Calculated properties

## first transition state in the aqueous cleavage of the Si-As bond of SiH2(OH)-AsH2 (a cluster model of arsenic-doped silicon) by F⁻, 3 further explicit waters, etchant at 1 mol/L, associative path; at this point: Si-F forms
ωB97M-V/SMD//B3LYP-D4 results
Si-As Wiberg bond order (bond to the leaving group): 0.92
intrinsic atomic orbital charge on the central Si: 1.00 e
intrinsic atomic orbital charge on the leaving As: -0.14 e
Si-F Wiberg bond order (forming bond): 0.17